optB88-vdW//r2SCAN+rVV10 run on hydroxylated (0001) surface of hexagonal La2O3 with 10.0 OH groups per nm², reaction [C6H5N]H* + Hf(NMe2)4 → [C6H5N]Hf(NMe2)3* + HNMe2 (Hf(NMe2)4 = tetrakis(dimethylamido)hafnium) at a full inhibitor layer of aniline (bound by aniline + OH* → C6H6N* + H2O; 3.3 per nm²), in-plane cell area 1.20 nm² (remark: not checked against measurements; other bonds change too; the slab has a lower form; the surface has many forms, and lower ones may exist) finished: reaction energy to the adsorbed products, relative to the separated reactants = 0.56 eV, net reaction energy with reactants and products at infinite separation = 0.35 eV
transition-state theory on optB88-vdW//r2SCAN+rVV10 run on a-HfO2 surface covered with fluorine at 6.7 atoms/nm², methoxo(methyl)bis(methylcyclopentadienyl)hafnium adsorbed, cell footprint 1.19 nm², gas pressure set to 10 Pa (remark: not checked against measurements; one patch of a glass that a learned potential made; the slab has a lower form) finished: log10 of the equilibrium site occupancy (fraction of sites) by the intact molecule at 250 °C, neglecting reactions = 0.0
transition-state theory on r2SCAN+rVV10 run on clean Cu(111) surface, reaction [CHO2]* + Ru(tmm)(CO)3 → [CHO2]Ru(tmm)(CO)2* + CO (Ru(tmm)(CO)3 = tricarbonyl(trimethylenemethane)ruthenium) at a full inhibitor layer of HCOOH (bound by HCOOH → CHO2* + ½ H2; 6.7 per nm²), less one molecule per cell,, cell footprint 1.48 nm², gas pressure set to 10 Pa (remark: not checked against measurements; with estimated vibrations) finished: log10 k_des (k_des in s⁻¹) for the gaseous product at 250 °C = 4.5, log10 of the reaction probability at 250 °C = -13.3
transition-state theory on optB88-vdW//r2SCAN+rVV10 run on clean (100) surface of TiN, RuO4 adsorbed on a full inhibitor layer of hexanethiol (bound by HexSH → C6H13S* + ½ H2; 5.6 per nm²), in-plane cell area 1.78 nm² (remark: not checked against measurements; with estimated vibrations) finished: kB T² d ln k_des/dT for molecular desorption at 250 °C = 0.48 eV, common logarithm of k_des in s⁻¹ for the molecularly adsorbed species leaving intact at 150 °C = 9.7, common logarithm of k_des in s⁻¹ for the molecularly adsorbed species leaving intact at 250 °C = 10.8, common logarithm of k_des in s⁻¹ for the molecularly adsorbed species leaving intact at 350 °C = 11.5
transition-state theory on rev-vdW-DF2//r2SCAN+rVV10 run on clean Ru(0001) surface, reaction Ru(tmm)(CO)3 → Ru(tmm)(CO)2* + CO* (Ru(tmm)(CO)3 = tricarbonyl(trimethylenemethane)ruthenium) at a full inhibitor layer of 1,2-ethanedithiol (bound by ethanedithiol → C2H5S2* + ½ H2; 3.2 per nm²), cell footprint 1.57 nm², gas pressure set to 10 Pa (remark: not checked against measurements; from a constrained structure, not a true saddle; the inhibitors move aside, over an unknown barrier; the top may be a constrained point on the way into the layer; with estimated vibrations) finished: Arrhenius parameter Ea for the rate constant from the adsorbed state at 250 °C = 0.24 eV, log10 of the first-order rate constant for reaction of the adsorbed species, in s⁻¹, at 250 °C = 10.5, log10 of the backward rate constant (s⁻¹) at 250 °C = 3.3, log10 of the forward turnover frequency in s⁻¹ at 250 °C, neglecting the reverse reaction = -0.6
r2SCAN+rVV10 run on a-Al2O3 surface covered with fluorine at 7.2 atoms/nm², reaction MoCl5 → MoCl4* + Cl*, in-plane cell area 1.11 nm² (remark: not checked against measurements; one patch of a glass that a learned potential made; the slab has a lower form) finished: reaction energy to the adsorbed products, relative to the separated reactants = -1.21 eV
optB88-vdW//r2SCAN+rVV10 run on clean W(110) surface, reaction [C4H9S]* + AlEt3 → Et* + [C4H9S]AlEt2 (AlEt3 = triethylaluminium) at a full inhibitor layer of butanethiol (bound by BuSH → C4H9S* + ½ H2; 6.1 per nm²), in-plane cell area 1.48 nm² (remark: not checked against measurements; an inhibitor lifts off the surface, over an unknown barrier; from a constrained structure, not a true saddle) finished: energy of the transition state with respect to the separated reactants = 3.88 eV, Ea from the adsorbed state = 4.55 eV
transition-state theory on rev-vdW-DF2//r2SCAN+rVV10 run on native oxide of molybdenum, modeled as amorphous MoO3 with 4.1 OH per nm², reaction O-H* + MoCl5 → O-MoCl4* + HCl at a full inhibitor layer of bis(dimethylamino)dimethylsilane (bound by SiMe2(NMe2)2 + H* → SiC4H12N* + C2H7N; 2.0 per nm²), less one molecule per cell,, cell footprint 1.46 nm², gas pressure set to 10 Pa (remark: not checked against measurements; from a constrained structure, not a true saddle; one patch of a glass that a learned potential made; the reference layer relaxed to a lower form; the top may be a constrained point on the way into the layer; with estimated vibrations) finished: Arrhenius parameter Ea for the rate constant from the adsorbed state at 400 °C = 0.47 eV, log10 of the first-order rate constant for reaction of the adsorbed species, in s⁻¹, at 400 °C = 9.7, log10 of the backward rate constant (s⁻¹) at 400 °C = 11.7, log10 of the reaction probability at 400 °C = 0.0
r2SCAN+rVV10 run on methylated amorphous SiO2 (a model of SiOCH), with 2.8 Si-CH3 and 1.4 OH per nm², carrying the product of O-H* + Ru(dmpd)2 → O-Ru(dmpd)* + Hdmpd, H2 adsorbed, 1.45 nm² cell (remark: not checked against measurements; one patch of a glass that a learned potential made; the precursor's own reaction is doubtful; the slab may have a lower form) finished: molecular E_ads, negative for exothermic adsorption = -0.54 eV
r2SCAN+rVV10 run on pristine W-terminated WC(0001) surface, reaction MoO2Cl2 → MoOCl* + O* + Cl* (in which further bonds part too), in-plane cell area 0.88 nm² (remark: a structure isn't fully relaxed; other bonds change too) finished: net Bader charge of the reacting Mo atom at the TS = 0.87 e, net Bader charge of the reacting O atom at the TS = -0.97 e
HSE06-D3(BJ)//r2SCAN+rVV10 run on a-Ta2O5 (4.7 OH nm⁻²) bearing O-Mo(C6H6)(C6H6·H)* from O-H* + Mo(C6H6)2 → O-Mo(C6H6)(C6H6·H)*, reaction Mo(C6H6)(C6H6·H)* + H2 → MoH(C6H6)(C6H6·H)* + H* (with that H on an atom that held the fragment), in-plane cell area 1.27 nm² (remark: not checked against measurements; a product has no bond to the surface, and might desorb; one patch of a glass that a learned potential made; other bonds change too; the slab has a lower form) finished: reaction energy to the adsorbed products, relative to the separated reactants = -0.18 eV
r2SCAN+rVV10 run on clean Mo(110) surface, reaction WCl5 → WCl4* + Cl*, in-plane cell area 1.12 nm² (remark: a structure isn't fully relaxed) finished: W–Cl separation at the saddle point for the bond that breaks = 2.82 Å, lower bound on the imaginary frequency of the transition state = 58 cm^-1
optB88-vdW//r2SCAN+rVV10 run on dimerized Si(100)-(2×1) surface saturated with one H atom per dimer atom, reaction Si-H* + MoO2(acac)2 → Si-MoO2(acac)* + Hacac (MoO2(acac)2 = bis(acetylacetonato)dioxomolybdenum), in-plane cell area 2.36 nm² (remark: r2SCAN+rVV10 missed its lab check on barriers) finished: Ea from the adsorbed state = 2.13 eV, energy of the transition state with respect to the separated reactants = 1.12 eV
transition-state theory on optB88-vdW//r2SCAN+rVV10 run on disordered RuO2 layer on Ru(0001), with 3.8 OH per nm² (a model of ruthenium's native oxide), carrying the product of MoCl5 → MoCl4* + Cl*, H2 adsorbed, 1.57 nm² cell (remark: not checked against measurements; a structure isn't fully relaxed; its electronic state is in doubt; one patch of a glass that a learned potential made; the precursor's own reaction is doubtful) finished: common logarithm of k_des in s⁻¹ for the molecularly adsorbed species leaving intact at 150 °C = 12.8, common logarithm of k_des in s⁻¹ for the molecularly adsorbed species leaving intact at 250 °C = 12.8, common logarithm of k_des in s⁻¹ for the molecularly adsorbed species leaving intact at 350 °C = 12.7, common logarithm of k_des in s⁻¹ for the molecularly adsorbed species leaving intact at 450 °C = 12.7
optB88-vdW//r2SCAN+rVV10 run on amorphous WO3 with 4.1 OH per nm² (a model of tungsten's native oxide), reaction Mo(MeCp)(CO)2(NO) → Mo(MeCp)(CO)(NO)* + CO (Mo(MeCp)(CO)2(NO) = dicarbonyl(methylcyclopentadienyl)(nitrosyl)molybdenum), 1.46 nm² cell (remark: r2SCAN+rVV10 missed its lab check on barriers; a lower path may exist; one patch of a glass that a learned potential made) finished: Ea from the adsorbed state = 1.31 eV, energy of the transition state with respect to the separated reactants = 0.32 eV
transition-state theory on r2SCAN+rVV10 run on hydroxylated monoclinic ZrO2(-111), with 4.5 bridging OH per nm², reaction C2H5O* + H2O → EtOH + OH* at a full inhibitor layer of ethanol (bound by EtOH + OH* → C2H5O* + H2O; 4.5 per nm²), 1.33 nm² cell, gas at 10 Pa (remark: this method missed its lab check on layers' densities and losses; other bonds change too) finished: Arrhenius desorption energy E_des of the gaseous product, T = 250 °C = 0.62 eV, base-10 logarithm of the Arrhenius A factor for release of the gaseous product from the surface, in s⁻¹, at 250 °C = 17.9, log10 k_des (k_des in s⁻¹) for the gaseous product at 250 °C = 12.0
transition-state theory on HSE06-D3(BJ)//r2SCAN+rVV10 run on amorphous TiO2 surface with an OH density of 4.1 nm⁻², reaction O-H* + TiCl4 → O-TiCl3* + HCl at a full inhibitor layer of (dimethylamino)trimethylsilane (bound by SiMe3(NMe2) + H* → SiC3H9* + C2H7N; 3.4 per nm²), less one molecule per cell,, cell footprint 1.46 nm², gas pressure set to 10 Pa (remark: not checked against measurements; one patch of a glass that a learned potential made; with estimated vibrations) finished: log10 of net reaction events per site per second at 150 °C, disregarding competing reactions = 3.3, log10 of net reaction events per site per second at 250 °C, disregarding competing reactions = 3.2, log10 of net reaction events per site per second at 350 °C, disregarding competing reactions = 2.6
transition-state theory on rev-vdW-DF2//r2SCAN+rVV10 run on cobalt (0001) with 100% of its fcc hollows filled by adsorbed H, tricarbonyl(trimethylenemethane)ruthenium adsorbed, cell footprint 0.84 nm², gas pressure set to 10 Pa (remark: not checked against measurements; another reaction may be faster) finished: log10 of the equilibrium site occupancy (fraction of sites) by the intact molecule at 250 °C, neglecting reactions = -9.7
transition-state theory on rev-vdW-DF2//r2SCAN+rVV10 run on uncovered cubic TaN(100) in a distorted form, reaction aniline → NHPh* + H* (by N-H scission, on the surface's metal atoms), cell footprint 1.54 nm², gas pressure set to 10 Pa (remark: this method missed its lab check on sticking probabilities; a structure isn't fully relaxed; its electronic state is in doubt; the ideal slab's distortion is peculiar to this cell; with estimated vibrations) finished: log10 of the first-order rate constant for reaction of the adsorbed species, in s⁻¹, at 250 °C = 1.0
transition-state theory on optB88-vdW//r2SCAN+rVV10 run on Si0.5Ge0.5(100)-2×1 surface with one hydrogen atom bonded to each end of every dimer, reaction Si-H* + SiH3Cl → Si-Cl* + SiH4, cell footprint 1.22 nm², gas pressure set to 10 Pa (remark: r2SCAN+rVV10 missed its lab check on sticking probabilities; one random arrangement of the alloy; with estimated vibrations) finished: log10 of net reaction events per site per second at 150 °C, disregarding competing reactions = -14.1, log10 of net reaction events per site per second at 250 °C, disregarding competing reactions = -11.1, log10 of net reaction events per site per second at 350 °C, disregarding competing reactions = -9.1, log10 of net reaction events per site per second at 450 °C, disregarding competing reactions = -7.6
transition-state theory on r2SCAN+rVV10 run on wurtzite-type CoO(0001) surface with a bridging OH coverage of 5.7 nm⁻² (model of the native oxide of Co), reaction [C6H5N]H* + MoO2Cl2 → [C6H5N]MoOCl2(OH)* at a full inhibitor layer of aniline (bound by aniline + OH* → C6H6N* + H2O; 3.6 per nm²), cell footprint 1.40 nm², gas pressure set to 10 Pa (remark: not checked against measurements; an unconfirmed saddle; its electronic state is in doubt; with estimated vibrations) finished: log10 of the forward prefactor in s⁻¹ at 400 °C, with the adsorbed state as the initial state = 13.7, log10 of the first-order rate constant for reaction of the adsorbed species, in s⁻¹, at 400 °C = -1.4